Simulation summary

r2SCAN+D3(BJ)-ATM run on La2HfZrO7 (space group Cm) finished: low-frequency dielectric constant = 11.4